DFT results

r2SCAN predicts that TiCoNi2 (Cmcm) has a formation energy from the elements of -0.35 eV per atom. r2SCAN gives Mg4Ag2Ga5 (P2/m) a formation energy from the elements of -0.12 eV per atom.